Calculated properties

cubic Ti₃MnCo₄Sn₃Sb in P-43m by r2SCAN meta-GGA -> compression modulus 127 GPa
trigonal LuCuZnAs₂ in P3m1 by HSE06 hybrid DFT -> computed electronic band gap 0.6 eV
hexagonal RhSCl in P6₃mc by vdW-DF-cx -> cell volume per atom 19 Å³/atom
triclinic CaCu₂SnGeTe₄ in P1 by r²SCAN+rVV10 -> net magnetic moment μ 0.0 μB per atom